DFT results

## SnGe₂Si₅C₄ in No. 6
DFT (PBEsol) results
volume per atom: 14.3 Å^3/atom

## FeNiB₂ (010) in No. 31, d_slab = 5.1 Å
DFT (PBEsol) results
remark: doubtful
mean nearest-neighbor separation: 1.916 Å
geometric slab thickness excluding atomic radii: 3.952 Å
minimum interatomic distance: 1.811 Å

## HfTi₃ in No. 123, substitutional Mo impurity at the Hf site, substituted fraction x = 1/8
DFT (PBE) results
lattice constant a: 2.968 Å
cell length c: 8.373 Å
average distance from the dopant site to its 12 nearest neighbors: 2.982 Å
change in cell volume per atom: -1.349 %

## Rb₃As₅O₉ in No. 157, neutral O vacancy (2-fold site), 34-atom supercell
HSE06@PBE results
theoretical HOMO-LUMO energy gap ΔEHL: 2.038 eV